Simulation summary

Compound  Symmetry  Case  Method  Mean outward shift of the defect site's first shell of neighbours [Å]  Largest shift of a host atom [Å]
Sn4S5Se3  P3m1  neutral Sn-on-Se antisite (site 3 of 3), 36-atom cell  PBE+D3(BJ)  0.071  0.638